{"formula": "rs-GaN with 12.5 cation% Li and 25 cation% Si", "case": "zero stress, one Ga30Si12Li6N48 special quasirandom structure (SQS)", "xc": "r2SCAN+rVV10", "mean Bader charge of Ga [e]": 1.74, "mean Bader charge of Li [e]": 0.88, "mean Bader charge of Si [e]": 3.12, "mean Bader charge of N [e]": -1.98}
{"formula": "bromine-doped P6₃mc ZnO with 1.39% substitution on the oxygen sublattice (5.9×10²⁰ dopant atoms/cm³)", "case": "periodic neutral impurities, r2SCAN lattice of the undoped host, spin-orbit coupling neglected", "xc": "LAK on r2SCAN geometries", "remark": "the same calculation in HSE06 missed its lab check", "calculated change in the band gap on doping (between the host-like band edges) [eV]": 0.019}
{"formula": "amorphous InGaZnO4 quenched at 3 K/ps", "case": "Zn atom (neighbours O at 1.94, 1.99, 2.00 and 2.02 Å; nearest metal Zn at 3.04 Å; 2.17 Å from the defect) at an O vacancy (charge +2; the missing O was bonded to 2 Ga and 2 Zn; nearest metals Ga at 2.1 Å, Zn at 2.2 Å, Zn at 2.3 Å, Ga at 2.4 Å and In at 3.4 Å)", "xc": "HSE06 ΔSCF on r2SCAN geometries", "remark": "not checked against measurements; a learned potential made the glass; without the cell's charged background, about 0.2 eV higher per unit of positive charge", "core-level Zn 2p binding-energy shift (relative to its element's mean in the defect-free film) [eV]": 0.24}
{"formula": "Ge diffusion in bulk bcc Mo", "xc": "DFT (PBEsol)", "remark": "the same calculation in r2SCAN missed its lab check", "activation energy including any defect formation [eV]": 4.04}
{"formula": "wurtzite ZnS with 4.17% Cd on the cation sublattice", "case": "zero stress, one Zn46Cd2S48 special quasirandom structure (SQS)", "xc": "r2SCAN+rVV10", "density [g/cm³]": 4.215, "effective polar phonon frequency (perpendicular to c) [cm-1]": 278, "effective polar phonon frequency (along c) [cm-1]": 275}
{"formula": "hydroxyl-terminated hexagonal La2O3(0001) with a surface OH density of 10.0 nm⁻²", "case": "O atom (bonded to C, and to 2 La of the surface) of intact adsorbed acetic acid, areal coverage of 0.83 per square nanometer", "xc": "r2SCAN ΔSCF on r2SCAN+rVV10 geometries", "remark": "its lab check passed, but had no case like this; one of several forms of this termination; the surface is metastable, as it has a lower form; the substrate's O line converged slowly; at best metastable, as a reacted form is lower; a bond of the surface opens; a little less sure, as it converged slowly", "core-level O 1s binding-energy shift (relative to the substrate's own line) [eV]": 2.18, "final-state (screening) part of the O 1s shift (relative to the substrate's own line) [eV]": 1.34}
{"formula": "clean AlN(10-10)", "case": "ordered monolayer of the phosphonic acid C6H2F5O3P (R-PO(OH)2 → RPO3H* + H*, R = pentafluorophenyl, H* on a surface anion), molecules packed at 2.59 per nm², 2 to a cell", "xc": "rev-vdW-DF2", "remark": "this kind of calculation missed its lab check; protons moved, so the layer isn't quite the equation's product", "monolayer thickness (from the uncoated surface's top atom to the molecules', not counting H) [Å]": 7.7}
{"formula": "amorphous In-Zn-O with In:Zn = 1:2", "case": "Zn atom (bonded to 4 O; to 5 O without the defect; 2.65 Å from the defect) at interstitial H (charge -1; as a hydroxyl; nearest metals Zn at 2.5 Å, Zn at 2.6 Å, Zn at 2.6 Å, In at 2.7 Å and In at 2.7 Å)", "xc": "LAK on r2SCAN geometries", "remark": "such values missed their lab check; a learned potential made the glass; it may ionize in a larger cell; metals trap two of the electrons, and in HSE06 such forms are almost never as stable as charge +1; includes a lasting rearrangement of the glass", "quadrupole coupling C_Q of ⁶⁷Zn [MHz]": 20.5}
{"formula": "OH/NH-terminated β-Si3N4(0001) with 6.0 OH nm⁻² and 6.0 NH nm⁻²", "case": "reacted Zr(NEtMe)4 (turned into C12H33N4Zr (with H from the slab, on O)), areal coverage of 0.67 per square nanometer", "xc": "r2SCAN on r2SCAN+rVV10 geometries", "remark": "the surface is metastable, as it has a lower form; other products may be lower", "shift of the vacuum level by the adsorbate (relative to the adsorbate-free surface) [eV]": -0.73}
{"formula": "Al3InAs4", "sg": "P-43m", "case": "rhodium atom occupying an indium lattice site, ordered alloy", "xc": "DD-RSH-CAM", "distance from the Rh atom to its nearest neighbour, As (charge +2) [Å]": 2.37, "displacement of the Rh atom from the lattice site (charge +2) [Å]": 0.03, "distance from the Rh atom to its nearest neighbour, As (charge +1) [Å]": 2.39, "displacement of the Rh atom from the lattice site (charge +1) [Å]": 0.07, "distance from the Rh atom to its nearest neighbour, As (charge 0) [Å]": 2.43, "displacement of the Rh atom from the lattice site (charge 0) [Å]": 0.01}
{"formula": "amorphous In-Ga-O with In:Ga = 3:1", "case": "In atom (bonded to 5 O at 2.06 to 2.27 Å), quenched sample no. 6, free of defects", "xc": "LAK on r2SCAN geometries", "remark": "such values missed their lab check, which had only other elements; a learned potential made the glass", "quadrupole coupling C_Q of ¹¹⁵In [MHz]": 353}
{"formula": "zinc-blende GaP", "sg": "F-43m", "case": "vacancy of Ga next to interstitial H, charge 0, spin 1, about C3v symmetry", "xc": "HSE06 hybrid DFT", "net spin on all the Ga atoms [electrons]": 0.15, "net spin on all the H atoms [electrons]": 0.04, "net spin on all the P atoms [electrons]": 1.81}